{"compound": "At2 Ca2 Cl5 Cs3", "space_group": "I4/mmm, tetragonal", "method": "r2SCAN+rVV10", "avg. Bader vol. (Cs) [Å3]": 38.6, "avg. Bader vol. (Ca) [Å3]": 13.2, "avg. Bader vol. (At) [Å3]": 63.0, "avg. Bader vol. (Cl) [Å3]": 33.7}
{"compound": "KRuF6", "space_group": "R-3m", "method": "r2SCAN+SOC", "MCA constant [MJ/m³]": -0.51, "MCA energy [meV per magnetic atom]": -0.38}
{"compound": "CUBICON-type Na₃VP₃O₉N", "method": "r2SCAN+U", "magnetic moment at the V site [μB]": 1.56}
{"compound": "NiGeSe", "space_group": "P21/c", "method": "DFT (r2SCAN)", "Ni 3d partial density of states at the Fermi level per eV per Ni atom": 0.17, "Ge 4s partial density of states at the Fermi level per eV per Ge atom": 0.033, "Ge 4p partial density of states at the Fermi level per eV per Ge atom": 0.059, "Se 4p partial density of states at the Fermi level per eV per Se atom": 0.11}
{"compound": "Ac1 Ga1 S3", "space_group": "C2/m, monoclinic", "method": "r2SCAN+rVV10", "avg. Bader vol. (Ga) [Å3]": 12.1, "avg. Bader vol. (Ac) [Å3]": 24.7, "avg. Bader vol. (S) [Å3]": 28.4}
{"compound": "Ru5 Sc6 Si1", "space_group": "Cmmm, orthorhombic", "method": "DFT (r2SCAN)", "modulus of rigidity (G) [GPa]": 61.9, "Young's modulus [GPa]": 162, "Poisson's ratio (μ)": 0.31, "theoretical density [g/cm³]": 6.75, "bulk modulus [GPa]": 144, "universal anisotropy index A^U": 0.04}
{"compound": "Hg1 Te2 Zn1", "space_group": "Pna2₁, orthorhombic", "method": "r2SCAN+rVV10", "B_0 [GPa]": 47}
{"compound": "F15 Se16 Y16", "space_group": "Pm, monoclinic", "method": "DFT (r2SCAN)", "heat of formation [eV/atom]": -3.14}